Relaxed structures from a DFT study of Mg on Al's site at the perfect basal screw dislocation in AlN (P63mc)

They can include metastable forms and reference structures, such as a clean host or a free molecule. Learned potentials proposed many of the starting structures, and made any amorphous part.

The defect in the dipole's cell (Al287MgN288, charge -1), relaxed in r2SCAN:
576
Lattice="16.2484 -14.9327 1.5532 16.1962 14.9327 -1.5536 0 0 12.4276" pbc="T T T"
N 22.723 7.171 -0.655
Al 10.133 7.76 -0.599
Al 20.931 7.765 -0.479
N 20.934 9.663 -0.458
Al 11.936 10.239 -0.453
N 20.931 4.704 -0.372
Al 11.942 5.277 -0.385
N 11.93 7.173 -0.439
N 17.326 7.175 -0.367
Al 15.532 7.762 -0.36
N 15.534 9.656 -0.363
Al 17.327 10.25 -0.358
N 15.538 4.683 -0.279
Al 17.329 5.279 -0.291
N 17.324 12.144 -0.29
Al 15.531 12.736 -0.266
N 11.924 2.192 -0.16
Al 20.907 2.806 -0.222
N 17.317 2.194 -0.116
Al 15.528 2.783 -0.128
N 15.558 -0.305 0.121
Al 17.341 0.288 0.098
N 20.947 -0.3 0.184
Al 11.954 0.288 0.16
N 3.774 2.194 0.182
Al 29.061 2.792 0.179
N 17.373 -2.759 0.289
Al 15.559 -2.227 0.267
Al 22.708 0.325 0.253
N 25.402 2.185 0.321
N 11.958 -2.793 0.359
Al 20.958 -2.2 0.384
N 10.194 -0.307 0.352
Al 10.174 -2.195 0.503
Al 7.438 2.79 0.518
N 10.157 -5.267 0.624
Al 22.76 -4.674 0.624
N 22.752 -2.773 0.595
N 7.439 4.685 0.581
Al 25.45 5.276 0.604
N 26.388 -5.275 0.93
Al 6.532 -4.674 0.931
N 9.218 7.171 0.939
Al 23.641 7.764 0.873
N 6.518 -2.775 0.96
Al 26.402 -2.196 1.05
Al 23.668 2.79 1.037
N 23.661 4.686 0.974
Al 9.223 5.271 0.952
N 20.021 7.183 1.092
Al 12.837 7.76 1.122
N 12.841 9.652 1.108
Al 20.024 10.249 1.113
N 28.188 -2.803 1.195
Al 4.729 -2.201 1.171
N 26.425 -0.312 1.2
N 9.174 2.187 1.238
N 12.847 4.683 1.196
Al 20.022 5.289 1.182
N 14.632 7.171 1.194
Al 18.227 7.766 1.178
N 18.229 9.661 1.187
Al 14.634 10.245 1.191
Al 6.477 0.324 1.303
N 18.231 4.693 1.27
Al 14.639 5.274 1.259
N 14.634 12.138 1.271
Al 18.225 12.735 1.272
N 4.717 -0.306 1.373
N 31.779 -0.303 1.433
Al 28.184 0.287 1.394
N 14.625 2.19 1.442
N 20 2.202 1.374
Al 12.838 2.786 1.379
Al 18.216 2.791 1.412
Al 1.119 0.297 1.46
N 14.653 -12.741 1.667
Al 18.239 -12.137 1.7
N 12.866 -0.296 1.73
N 18.254 -0.288 1.681
Al 14.652 0.282 1.655
Al 20.034 0.31 1.689
N 28.149 2.183 1.721
Al 18.258 -2.19 1.837
Al 4.678 2.808 1.778
N 12.862 -10.259 1.917
N 18.263 -10.253 1.853
Al 14.657 -9.634 1.868
Al 20.045 -9.635 1.931
Al 18.268 -7.163 1.925
N 18.266 -5.259 1.925
Al 14.662 -4.671 1.91
N 14.647 -2.762 1.853
N 20.053 -2.779 1.939
Al 12.861 -2.195 1.887
Al 9.218 0.272 1.898
N 6.433 2.175 1.937
Al 26.378 2.799 1.886
N 14.59 -7.792 2.03
N 20.075 -7.744 2.031
Al 12.861 -7.168 2.002
N 12.858 -5.266 2.003
Al 20.054 -4.679 1.996
N 23.728 -0.294 1.953
N 9.232 -2.776 2.102
N 26.376 4.682 2.112
Al 6.504 5.273 2.124
N 9.234 -7.758 2.171
Al 23.671 -7.169 2.235
N 23.681 -5.266 2.203
Al 9.246 -4.678 2.193
Al 23.681 -2.189 2.16
N 7.449 -5.265 2.46
Al 25.473 -4.681 2.468
Al 7.451 -2.19 2.502
Al 22.729 5.271 2.539
N 22.723 7.171 2.452
Al 10.133 7.761 2.508
N 25.465 -2.781 2.559
N 10.155 4.682 2.553
Al 20.931 7.765 2.628
N 20.934 9.663 2.649
N 3.819 -2.788 2.724
N 7.497 -0.295 2.711
N 22.661 2.177 2.725
N 20.931 4.705 2.736
Al 11.942 5.278 2.722
N 11.93 7.174 2.668
N 17.326 7.176 2.74
Al 15.532 7.762 2.746
N 15.534 9.656 2.744
Al 11.936 10.239 2.654
Al 17.327 10.249 2.749
Al 29.091 -2.202 2.777
Al 25.449 0.275 2.761
Al 10.149 2.796 2.779
N 15.538 4.685 2.828
Al 17.329 5.279 2.815
N 17.324 12.144 2.817
Al 15.532 12.736 2.841
N 29.097 -0.309 2.932
N 11.924 2.192 2.948
Al 20.907 2.806 2.885
N 2.025 -0.302 2.987
Al 3.804 0.31 2.974
Al 30.874 0.294 3.005
N 17.318 2.2 2.992
Al 15.528 2.785 2.977
N 17.342 -12.746 3.229
Al 15.556 -12.141 3.24
N 15.56 -0.288 3.233
Al 17.344 0.301 3.206
N 20.948 -0.3 3.292
Al 11.955 0.288 3.268
N 3.772 2.198 3.289
Al 29.063 2.797 3.285
N 15.57 -10.258 3.399
Al 17.353 -9.642 3.4
N 17.353 -2.776 3.398
Al 15.557 -2.19 3.377
Al 22.708 0.325 3.36
N 25.402 2.185 3.428
N 20.959 -10.23 3.484
Al 11.97 -9.642 3.495
N 17.356 -7.748 3.48
Al 15.545 -7.165 3.475
N 15.561 -5.261 3.476
Al 17.353 -4.679 3.462
N 11.954 -2.793 3.469
Al 20.959 -2.199 3.491
N 10.194 -0.307 3.46
N 11.928 -7.75 3.563
Al 20.967 -7.161 3.592
N 20.972 -5.262 3.569
Al 11.958 -4.689 3.56
Al 10.172 -2.194 3.611
Al 7.439 2.789 3.624
Al 10.149 -7.165 3.712
N 10.154 -5.266 3.733
Al 22.761 -4.672 3.731
N 22.752 -2.772 3.703
N 7.44 4.685 3.689
Al 25.449 5.276 3.711
N 22.762 -7.761 3.766
N 26.388 -5.274 4.037
Al 6.532 -4.674 4.038
N 9.219 7.171 4.046
Al 23.639 7.764 3.982
N 6.518 -2.774 4.067
Al 23.668 2.79 4.144
N 23.661 4.686 4.082
Al 9.224 5.271 4.06
Al 26.402 -2.195 4.157
N 20.02 7.183 4.198
Al 12.838 7.76 4.228
N 12.842 9.652 4.215
Al 20.024 10.25 4.219
N 28.187 -2.803 4.302
Al 4.729 -2.2 4.278
N 26.425 -0.31 4.307
N 9.175 2.187 4.345
N 12.847 4.686 4.303
Al 20.022 5.29 4.289
N 14.633 7.172 4.301
Al 18.226 7.766 4.284
N 18.229 9.661 4.294
Al 14.634 10.245 4.298
Al 6.477 0.324 4.41
N 18.231 4.695 4.377
Al 14.639 5.275 4.366
N 14.634 12.139 4.378
Al 18.225 12.737 4.378
N 4.717 -0.304 4.479
N 31.78 -0.302 4.54
Al 28.184 0.29 4.5
N 14.624 2.197 4.55
N 19.998 2.201 4.481
Al 12.837 2.79 4.486
Al 18.217 2.795 4.52
Al 1.119 0.301 4.565
N 14.651 -12.744 4.777
Al 18.238 -12.132 4.803
N 12.871 -0.3 4.837
N 18.252 -0.292 4.785
Al 14.651 0.294 4.764
Al 20.033 0.309 4.796
N 28.151 2.19 4.825
N 14.657 -2.781 4.947
Al 18.254 -2.195 4.942
Al 4.678 2.809 4.885
N 12.874 -10.243 5.022
N 18.259 -10.236 4.95
Al 14.669 -9.643 4.958
Al 20.047 -9.637 5.035
N 14.658 -7.751 5.044
Al 18.254 -7.158 5.035
N 18.261 -5.261 5.029
Al 14.66 -4.681 5.022
N 20.049 -2.78 5.045
Al 12.865 -2.199 4.991
Al 9.219 0.273 5.005
N 6.433 2.176 5.043
Al 26.378 2.8 4.992
N 20.054 -7.744 5.126
Al 12.863 -7.167 5.096
N 12.863 -5.27 5.108
Al 20.054 -4.678 5.102
N 23.729 -0.293 5.06
N 9.231 -2.776 5.21
N 26.378 4.685 5.217
Al 6.504 5.272 5.231
N 9.231 -7.758 5.281
Al 23.673 -7.168 5.343
N 23.682 -5.265 5.31
Al 9.245 -4.677 5.301
Al 23.682 -2.188 5.267
N 7.448 -5.265 5.567
Al 25.474 -4.68 5.575
Al 7.451 -2.189 5.609
Al 22.727 5.271 5.645
N 22.719 7.171 5.559
Al 10.136 7.761 5.614
N 25.465 -2.78 5.666
N 10.157 4.682 5.66
Al 20.929 7.766 5.735
N 3.819 -2.787 5.831
N 7.497 -0.294 5.818
N 22.661 2.177 5.832
N 20.93 4.704 5.842
Al 11.943 5.279 5.829
N 11.931 7.175 5.775
N 17.326 7.177 5.847
N 20.933 9.664 5.756
Al 11.937 10.24 5.761
Al 29.091 -2.2 5.883
Al 25.449 0.275 5.869
Al 10.15 2.795 5.886
N 15.538 4.687 5.935
Al 17.329 5.281 5.923
Al 15.532 7.762 5.853
N 15.534 9.657 5.851
Al 17.327 10.25 5.856
N 17.324 12.145 5.924
Al 15.532 12.736 5.948
N 29.097 -0.307 6.037
Al 20.907 2.806 5.992
N 2.024 -0.3 6.093
Al 3.804 0.31 6.081
Al 30.875 0.295 6.112
N 11.925 2.19 6.054
N 17.317 2.199 6.097
Al 15.528 2.788 6.085
N 17.342 -12.738 6.333
Al 15.554 -12.138 6.346
N 15.558 -0.293 6.335
Al 17.344 0.298 6.311
N 20.947 -0.3 6.398
Al 11.956 0.287 6.375
N 3.773 2.199 6.395
Al 29.064 2.797 6.394
N 15.566 -10.246 6.496
Al 17.354 -9.642 6.509
N 17.354 -2.778 6.504
Al 15.558 -2.195 6.481
Al 22.708 0.325 6.467
N 25.401 2.186 6.533
N 20.958 -10.227 6.589
Al 11.972 -9.644 6.604
N 17.359 -7.747 6.584
Al 15.561 -7.158 6.577
N 15.563 -5.261 6.578
Al 17.356 -4.677 6.573
N 11.958 -2.796 6.573
Al 20.957 -2.199 6.598
N 10.195 -0.308 6.566
N 11.948 -7.751 6.657
Al 20.96 -7.162 6.694
N 20.97 -5.263 6.673
Al 11.959 -4.691 6.668
Al 10.173 -2.195 6.717
Al 7.439 2.789 6.731
Al 10.156 -7.168 6.817
N 10.157 -5.268 6.839
Al 22.76 -4.672 6.838
N 22.75 -2.772 6.809
N 7.441 4.685 6.794
Al 25.447 5.276 6.818
N 22.758 -7.76 6.869
N 26.39 -5.274 7.143
Al 6.531 -4.673 7.144
Al 23.637 7.765 7.086
N 6.517 -2.774 7.174
N 23.659 4.685 7.188
Al 9.225 5.271 7.166
N 9.221 7.171 7.151
Al 26.403 -2.195 7.264
Al 23.667 2.79 7.251
N 20.02 7.183 7.306
Al 12.838 7.761 7.336
N 12.842 9.652 7.322
Al 20.024 10.25 7.327
N 28.188 -2.802 7.409
Al 4.728 -2.2 7.385
N 26.425 -0.311 7.414
N 12.847 4.685 7.409
Al 20.022 5.29 7.396
N 14.632 7.172 7.408
Al 18.226 7.767 7.392
N 18.229 9.661 7.401
Al 14.634 10.245 7.405
Al 6.476 0.325 7.517
N 9.175 2.187 7.451
N 18.231 4.694 7.484
Al 14.639 5.275 7.473
N 14.634 12.138 7.485
Al 18.224 12.737 7.486
N 4.716 -0.304 7.586
N 31.779 -0.301 7.647
Al 28.184 0.289 7.607
N 19.998 2.2 7.588
Al 12.837 2.789 7.593
Al 18.217 2.794 7.627
Al 1.119 0.299 7.672
N 14.625 2.195 7.655
N 14.652 -12.743 7.881
Al 18.239 -12.132 7.912
N 12.87 -0.301 7.943
N 18.252 -0.293 7.89
Al 14.651 0.292 7.871
Al 20.033 0.308 7.903
N 28.15 2.186 7.931
N 14.657 -2.783 8.047
Al 4.679 2.808 7.992
N 12.873 -10.244 8.13
N 18.258 -10.236 8.054
Al 14.669 -9.644 8.067
Al 20.047 -9.637 8.143
N 14.658 -7.752 8.109
Al 18.254 -7.159 8.149
N 18.262 -5.262 8.135
Al 14.66 -4.682 8.133
Al 12.865 -2.2 8.098
Al 18.254 -2.195 8.051
Al 9.218 0.272 8.112
Al 26.377 2.799 8.099
N 20.055 -7.744 8.229
Al 12.864 -7.169 8.205
N 12.863 -5.272 8.213
Al 20.054 -4.678 8.209
N 20.049 -2.78 8.15
N 23.729 -0.294 8.167
N 6.434 2.176 8.15
N 9.23 -2.776 8.314
N 26.373 4.682 8.323
Al 6.505 5.273 8.336
N 9.227 -7.758 8.381
Al 23.676 -7.168 8.446
N 23.683 -5.265 8.415
Al 9.244 -4.677 8.407
Al 23.682 -2.188 8.373
N 7.447 -5.265 8.673
Al 25.475 -4.68 8.681
Al 7.45 -2.189 8.716
N 22.722 7.171 8.666
Al 10.134 7.761 8.721
N 25.466 -2.781 8.772
N 10.156 4.682 8.767
Al 22.728 5.271 8.752
Al 20.931 7.765 8.842
N 3.819 -2.788 8.938
N 7.496 -0.294 8.925
N 22.661 2.177 8.938
N 20.93 4.704 8.949
Al 11.942 5.278 8.936
N 11.931 7.174 8.882
N 20.934 9.663 8.863
Al 11.936 10.239 8.868
Al 29.091 -2.2 8.991
Al 25.449 0.274 8.976
Al 10.149 2.795 8.993
N 15.538 4.685 9.042
Al 17.329 5.28 9.03
N 17.326 7.176 8.954
Al 15.532 7.762 8.961
N 15.534 9.656 8.958
Al 17.327 10.249 8.963
N 17.324 12.143 9.031
N 29.097 -0.307 9.145
Al 20.907 2.806 9.099
Al 15.532 12.736 9.055
N 2.024 -0.3 9.201
Al 3.804 0.309 9.189
Al 30.875 0.297 9.22
N 11.924 2.19 9.16
N 17.318 2.199 9.204
Al 15.528 2.785 9.193
N 17.344 -12.742 9.439
N 15.559 -0.291 9.439
Al 17.344 0.298 9.417
Al 15.556 -12.141 9.453
N 20.948 -0.3 9.504
Al 11.955 0.287 9.481
N 3.774 2.195 9.503
Al 29.061 2.792 9.501
N 15.569 -10.256 9.596
Al 17.353 -9.643 9.62
N 17.354 -2.778 9.61
Al 15.558 -2.193 9.585
Al 22.708 0.324 9.574
N 25.402 2.184 9.641
N 20.96 -10.229 9.694
Al 11.968 -9.643 9.714
N 11.924 -7.751 9.75
N 17.358 -7.749 9.69
Al 15.546 -7.168 9.68
N 15.562 -5.263 9.68
Al 17.354 -4.681 9.684
N 11.954 -2.794 9.677
Al 20.96 -2.2 9.704
N 10.194 -0.308 9.672
Al 20.971 -7.16 9.795
N 20.974 -5.261 9.776
Al 11.958 -4.691 9.776
Al 10.172 -2.195 9.823
Al 7.438 2.79 9.839
Al 10.147 -7.166 9.918
N 10.153 -5.266 9.944
Al 22.763 -4.671 9.943
N 22.753 -2.772 9.914
N 7.439 4.685 9.902
Al 25.449 5.276 9.925
N 22.766 -7.76 9.971
Al 23.641 7.764 10.195
N 26.389 -5.274 10.25
Al 6.532 -4.674 10.252
N 6.518 -2.775 10.281
N 23.66 4.685 10.295
Al 9.223 5.271 10.273
N 9.219 7.171 10.259
Al 26.402 -2.196 10.371
Al 23.668 2.79 10.358
N 20.02 7.182 10.413
Al 12.837 7.759 10.443
N 12.841 9.651 10.429
Al 20.024 10.25 10.434
N 28.188 -2.803 10.516
Al 4.728 -2.201 10.492
N 26.424 -0.313 10.521
N 12.847 4.683 10.516
Al 20.022 5.289 10.503
N 14.632 7.171 10.515
Al 18.226 7.766 10.499
N 18.229 9.66 10.508
Al 14.634 10.244 10.512
Al 6.476 0.325 10.624
N 9.175 2.187 10.558
N 18.231 4.693 10.591
Al 14.639 5.274 10.58
N 14.634 12.137 10.592
Al 18.224 12.737 10.592
N 4.717 -0.306 10.693
Al 28.183 0.286 10.715
N 20 2.201 10.695
Al 12.838 2.787 10.7
Al 18.217 2.792 10.735
N 31.779 -0.303 10.754
Al 1.117 0.302 10.78
N 14.625 2.191 10.763
N 14.653 -12.741 10.991
Al 18.24 -12.134 11.017
N 12.866 -0.297 11.05
N 18.253 -0.29 10.994
Al 14.652 0.284 10.98
Al 20.033 0.309 11.009
N 28.148 2.18 11.04
N 14.588 -7.79 11.123
N 14.649 -2.767 11.141
Al 4.677 2.809 11.099
N 12.862 -10.259 11.237
N 18.264 -10.247 11.155
Al 14.656 -9.637 11.161
Al 20.047 -9.633 11.247
N 18.267 -5.259 11.239
Al 14.662 -4.675 11.243
Al 12.863 -2.197 11.202
Al 18.259 -2.192 11.156
Al 9.218 0.272 11.219
Al 26.378 2.799 11.207
N 20.081 -7.743 11.322
Al 12.862 -7.17 11.293
Al 18.271 -7.164 11.261
N 12.858 -5.269 11.317
Al 20.055 -4.68 11.315
N 20.054 -2.78 11.256
N 23.728 -0.294 11.274
N 6.433 2.176 11.258
N 9.231 -2.776 11.422
N 26.375 4.683 11.431
Al 6.502 5.273 11.444
N 9.233 -7.758 11.491
N 23.682 -5.265 11.522
Al 9.246 -4.678 11.515
Al 23.682 -2.189 11.481
Al 23.671 -7.169 11.554
N 7.449 -5.265 11.78
Al 25.473 -4.681 11.788
Al 7.451 -2.189 11.823
N 25.465 -2.781 11.879
N 10.155 4.682 11.874
Al 22.729 5.271 11.859
N 3.819 -2.788 12.045
N 7.496 -0.294 12.031
N 22.662 2.177 12.045
Al 29.092 -2.201 12.098
Al 25.449 0.274 12.082
Al 10.149 2.795 12.1
N 2.024 -0.3 12.307
N 29.098 -0.308 12.253
Al 3.804 0.308 12.295
Al 30.876 0.297 12.324
N 17.341 -12.737 12.548
Al 15.554 -12.121 12.561
N 15.564 -10.227 12.712
Al 17.372 -9.631 12.726
N 20.956 -10.227 12.803
Al 11.973 -9.646 12.818
N 17.49 -7.786 12.801
Mg 15.56 -7.176 12.791
N 15.562 -5.131 12.791
Al 17.35 -4.668 12.786
N 11.947 -7.751 12.869
Al 20.961 -7.166 12.908
N 20.971 -5.264 12.887
Al 11.963 -4.692 12.881
Al 10.16 -7.167 13.028
N 22.761 -7.76 13.083
